## MnFeS3 (#11)
mBEEF results
density of states within about 0.2 eV of the Fermi level: 0.431 states/eV per atom
spin polarisation near the Fermi level: -50.02 %
largest spin moment on one atom: 2.741 μB

## FeMnNbSc (#131), +4.5% isotropic strain within the (001) plane
r²SCAN results
density of states within about 0.2 eV of the Fermi level: 0.882 states/eV per atom
spin polarisation near the Fermi level: -30.00 %
largest spin moment on one atom: 3.390 μB

## Zn3Ni2Ti2 (#12)
r²SCAN results
density of states within about 0.2 eV of the Fermi level: 0.589 states/eV per atom

## MgCd3Ga5 (Fmm2), +3.6% shear strain between [100] and [001]
vdW-DF-cx results
density of states within about 0.2 eV of the Fermi level: 0.362 states/eV per atom

## Co2UGe2 (#139), +0.8% isotropic strain within the (001) plane
HSE06 results
density of states within about 0.2 eV of the Fermi level: 0.488 states/eV per atom
spin polarisation near the Fermi level: -36.33 %
largest spin moment on one atom: 2.083 μB

## PbSnPd5 (#123)
TASK results
density of states within about 0.2 eV of the Fermi level: 0.238 states/eV per atom

## Mo5Al (#65), -0.75% isotropic strain within the (010) plane
HSEsol results
density of states within about 0.2 eV of the Fermi level: 0.624 states/eV per atom
energy relative to the unstrained cell: 1.988 meV/atom
mean in-plane stress, positive in tension: -2.807 GPa

## NiCu5Co4 (#10), -0.8% strain applied along the [100] axis
r²SCAN results
density of states within about 0.2 eV of the Fermi level: 0.649 states/eV per atom
spin polarisation near the Fermi level: -55.09 %
largest spin moment on one atom: 1.920 μB
energy relative to the unstrained cell: 0.516 meV/atom
uniaxial stress, positive in tension: -1.750 GPa

## AgSb2Te4 (#166)
SCAN+rVV10 results
remark: doubtful
density of states within about 0.2 eV of the Fermi level: 0.482 states/eV per atom

## Pt2TaS2Se4 (#156), keeping the TaSn2S2Se4 lattice
LDA results
density of states within about 0.2 eV of the Fermi level: 0.282 states/eV per atom

## Ga3Hf2 (#63), +1.5% strain applied along the [010] axis
r²SCAN results
density of states within about 0.2 eV of the Fermi level: 0.310 states/eV per atom

## Ni3In (P63/mmc), +1.5% biaxial strain in the (0001) plane
PBEsol results
density of states within about 0.2 eV of the Fermi level: 1.088 states/eV per atom
spin polarisation near the Fermi level: -37.19 %
largest spin moment on one atom: 0.174 μB
energy relative to the unstrained cell: 4.606 meV/atom
mean in-plane stress, positive in tension: 4.021 GPa